| crystal | space group | method | density of states within about 0.2 eV of the Fermi level [states/eV per atom] | spin polarisation near the Fermi level [%] | largest spin moment on one atom [μB] |
|---|---|---|---|---|---|
| trigonal calcium cobalt oxide Ca2CoO3 | P-3m1 | LDA | 0.797 | -100 | 2.495 |